At the rev-vdW-DF2 level, the reaction Co(acac)* + H* → Co* + Hacac* on Co/Si-terminated CoSi2(110) (Hacac: acetylacetone (enol), acac: acetylacetonate) (remark: the saddle is only one stage's, and another may be higher; DFT didn't follow the whole path) shows a TS Co···C distance (bond cleavage) of 2.09 Å, a transition-state O–H distance for the bond being formed of 1.34 Å, an imaginary frequency of the transition state (magnitude, rigid slab) of 1249 cm-1, a q_ads(TS), net Bader charge of -1.46 e and a zero-point energy contribution to the forward activation barrier of -0.08 eV.